With r2SCAN meta-GGA, we obtain for an O atom (bonded to 3 In and 1 Zn; 3.60 Å from the defect) at interstitial H (charge -1; as a hydroxyl; nearest metals In at 2.6 Å, In at 2.7 Å, Ga at 2.8 Å, In at 2.8 Å and In at 3.0 Å) in a-InGaZnO₄ model prepared by cooling at 270 K/ps (remark: not checked against measurements; a learned potential made the glass; metals trap two of the electrons, and in HSE06 such forms are almost never as stable as charge +1; includes a lasting rearrangement of the glass; without the cell's charged background, about 0.2 eV higher per unit of positive charge; with the core hole its sign may differ) an initial-state O 1s core-level shift (CLS) from the mean O binding energy in the defect-free film of 0.36 eV and an O 1s BE shift (initial state only, same atom, defective minus pristine) of 0.23 eV.